DFT results

Calculations on ScCrCAs (space group P63mc) with r2SCAN yield a ΔEf of -0.55 eV/atom.
Calculations on AlMo4N5 (space group Pm, No. 6) with r2SCAN yield a mean atomic volume of 9.7 Å³/atom.